Calculated properties

NiSi (Pnma), diffusion of interstitial Cr, axes b < a < c
functional: r²SCAN
Bader charge of Cr (in the lowest state): 0.59 e
magnetic moment of Cr (in the lowest state): 1.97 μB
relaxation volume (in the lowest state): 16.6 Å³
shortest Cr-Si distance (in the lowest state): 2.36 Å
shortest Cr-Ni distance (in the lowest state): 2.48 Å